Calculated properties

According to PBEsol, Hf₃SiO₈ (Immm) (ordered, space group Imm2) has an energy relative to the Immm order of -0.001 meV/atom.